Calculated properties

Compound	Theory	Remark	Reaction energy relative to isolated adsorbed species, without coadsorbate interactions [eV]
the reaction CH3C(C)CHC(CH)CH3* + O* → CH3C(C)CHC(C)CH3* + OH* on Ru(0001)	optB88-vdW//rev-vdW-DF2	not checked against measurements	0.31